formula, space group, system, theory, remark, result
ZrNb3Mo3Al, R3, -, DFT-r2SCAN, "doubtful: the average over energy may be far from the value at the Fermi level itself, and can even change the other way", density of states N(E) averaged over approximately EF ± 0.2 eV 0.591 states/eV per atom
VHfS₄, No. 164, -, HISS, -, net magnetization 0.17 μB/atom
Mo2NbVSe8, Pmm2, -, HSE12s, -, calculated band gap 0.00 eV
Hf3TiC2S2, P-3m1, "+2.4% biaxial strain in the (0001) plane, other dimensions held", DFT-r2SCAN, -, ⟨σ∥⟩ (tension positive) 9.391 GPa
FeCoAl, P63/mmc, -, DFT-PBEsol, -, cell volume per atom 11.5 A^3/atom
GaMn₄C₂As, No. 187, spins ferromagnetic, BEEF-vdW, -, net magnetization 0.97 μB/atom
MoMnP₂, No. 194, -, WC, doubtful: it includes the strain energy of another functional's geometry, formation energy per atom -0.66 eV atom⁻¹
CdSn₂PbTe₄, No. 25, -, DFT (LDA), doubtful: it includes the strain energy of another functional's geometry, formation energy per atom -0.25 eV atom⁻¹